Calculated properties

Calculations on the lead titanium nitride PbTi3N2 (No. 194) with DFT (r2SCAN) yield a density of 7.96 g/cm³, an energy above competing phases of 106 meV/atom, a cohesive energy of 5.69 eV/atom and a states at Fermi level of 0.72 per eV per atom.